First-principles data

Bi₂SnP₂I₂ in R3m, #160, under 1.5 GPa pressure by DFT-LDA -> DOS near EF (about ±0.2 eV) 0.535 states/eV per atom
bcc chromium by r2SCAN meta-GGA (remark: doubtful) -> DOS near EF (about ±0.2 eV) 0.584 states/eV per atom, average vF 5.571 10⁵ m/s
WMo in R-3m, at 6 GPa by WC -> DOS near EF (about ±0.2 eV) 0.754 states/eV per atom, average vF 6.924 10⁵ m/s
Ti₃TaSi₄ in Pmmm, #47, under 4.5 GPa pressure by DFT (PBEsol) -> DOS near EF (about ±0.2 eV) 0.546 states/eV per atom
Pt2Si3 in P63/mmc, +1.6% biaxial strain in the (0001) plane by DFT (PBEsol) -> DOS near EF (about ±0.2 eV) 0.316 states/eV per atom
ordered WGe₀.₅Si₁.₅ in Amm2, #38, (001)-plane biaxial strain: -0.75% by DFT (PBE) (remark: doubtful) -> DOS near EF (about ±0.2 eV) 0.120 states/eV per atom
AlCu₂Co in P4/mmm, #123 by DFT-LDA -> DOS near EF (about ±0.2 eV) 0.901 states/eV per atom, average vF 2.549 10⁵ m/s, degree of spin polarisation around EF -52.73 %, largest local spin magnetic moment μ_spin 1.164 μ_B
tantalum nitride in P6₃mc, #186, under 8 GPa pressure by DFT (PBEsol) -> DOS near EF (about ±0.2 eV) 0.208 states/eV per atom
MnHgSe₂ in R3m, #160 by PW91 (remark: doubtful) -> DOS near EF (about ±0.2 eV) 0.050 states/eV per atom, degree of spin polarisation around EF 26.46 %
Ta₅W₃ in P2/m, #10, in the W₃Mo₅ lattice by DFT (PBE) -> DOS near EF (about ±0.2 eV) 0.740 states/eV per atom
NbWS2Se2, sheet by DFT-LDA -> DOS near EF (about ±0.2 eV) 0.610 states/eV per atom
HgRu₃C in Pm3̄m, #221, under uniaxial strain of -1% in the [110] direction by rev-vdW-DF2 -> DOS near EF (about ±0.2 eV) 1.353 states/eV per atom
Ti2MoCN2 in Imm2, on the lattice of Ti2HfCN2 by optB86b-vdW -> DOS near EF (about ±0.2 eV) 0.448 states/eV per atom
In₂Ag₂Si in Cm, #8 by DFT (PBEsol) (remark: doubtful: the k-mesh, or the interpolation on it, may be too coarse) -> DOS near EF (about ±0.2 eV) 0.366 states/eV per atom
AuHf₂ in I4/mmm, #139 by DFT-LDA -> DOS near EF (about ±0.2 eV) 0.373 states/eV per atom, average vF 4.921 10⁵ m/s
ZrMoPd6 in Pmm2 by DFT (PBEsol) -> DOS near EF (about ±0.2 eV) 0.698 states/eV per atom
ordered NiAs₀.₅Sb₀.₅ in P6̄m2, #187 by DFT (PBE) -> DOS near EF (about ±0.2 eV) 0.558 states/eV per atom, average vF 5.670 10⁵ m/s, Voigt–Reuss–Hill shear modulus 40.54 GPa, E_Hill 109.5 GPa, elastic stiffness coefficient c11 174.2 GPa, elastic stiffness coefficient c12 101.2 GPa
TiCaO₂I₂ in P4mm, #99, under 2 GPa pressure by DFT-LDA -> DOS near EF (about ±0.2 eV) 0.135 states/eV per atom
fluorite-type cobalt disilicide in Fm3̄m, #225, under 4 GPa pressure by rSCAN -> DOS near EF (about ±0.2 eV) 0.317 states/eV per atom, average vF 7.917 10⁵ m/s
V₂O₄Se in C2/m, #12, under 6 GPa pressure by DFT (PBEsol) -> DOS near EF (about ±0.2 eV) 0.668 states/eV per atom
WRb₂Cl₆ in Fm3̄m, #225 by DFT (PBEsol) -> DOS near EF (about ±0.2 eV) 1.147 states/eV per atom, Voigt–Reuss–Hill shear modulus 8.34 GPa, E_Hill 21.17 GPa, elastic stiffness coefficient c11 23.08 GPa, elastic stiffness coefficient c12 11.33 GPa, elastic stiffness coefficient c44 10.55 GPa
Cd₃Au in Pm3̄m, #221 by vdW-DF-cx -> DOS near EF (about ±0.2 eV) 0.286 states/eV per atom
Fe3Co2Mn in P-3m1, +2% biaxial strain in the (10-10) plane by DFT-LDA -> DOS near EF (about ±0.2 eV) 1.099 states/eV per atom, degree of spin polarisation around EF 23.03 %, largest local spin magnetic moment μ_spin 2.620 μ_B
CsInMoS4 in F-43m, on the lattice of CsLiMoS4 by DFT (PBE) -> DOS near EF (about ±0.2 eV) 0.760 states/eV per atom
VScAs₂ in R3̄m, #166 by r2SCAN meta-GGA -> DOS near EF (about ±0.2 eV) 0.821 states/eV per atom, average vF 2.141 10⁵ m/s, degree of spin polarisation around EF 84.83 %, largest local spin magnetic moment μ_spin 1.946 μ_B
MoTaS₃Te in P3m1, #156 by r2SCAN+D3(BJ)-ATM -> DOS near EF (about ±0.2 eV) 0.418 states/eV per atom
NiRu₂HfSi₄ in Pm, #6, under uniaxial strain of +1% in the [001] direction by rSCAN -> DOS near EF (about ±0.2 eV) 0.303 states/eV per atom
ZnMn in Pm3̄m, #221 by DFT (PBE) (remark: not the ground state) -> DOS near EF (about ±0.2 eV) 0.532 states/eV per atom, average vF 2.779 10⁵ m/s, largest local spin magnetic moment μ_spin 2.822 μ_B; vs expt.: Mn0.50Zn0.50 (alloy, β1, CsCl type, Pm-3m): ordered moment 3.4 μB (for Mn, canted, total Mn moment, neutron diffraction)
Ir₂RuSc₃P₃ in Amm2, #38, (010) plane strained biaxially by +2%, remaining dimensions unchanged by DFT (PBEsol) -> DOS near EF (about ±0.2 eV) 0.523 states/eV per atom, strain-induced change in total energy 15.80 meV per atom, avg. in-plane stress (+ = tension) 8.426 GPa
Co₃Fe₄ in R3̄m, #166 by DFT (PBE) -> DOS near EF (about ±0.2 eV) 1.118 states/eV per atom, degree of spin polarisation around EF -60.85 %, largest local spin magnetic moment μ_spin 2.575 μ_B
GePbCSn in P3m1, #156 by r2SCAN meta-GGA -> DOS near EF (about ±0.2 eV) 0.530 states/eV per atom, average vF 6.354 10⁵ m/s
ZrNb₃C₂ in Cm, #8 by DFT (PBE) -> DOS near EF (about ±0.2 eV) 0.687 states/eV per atom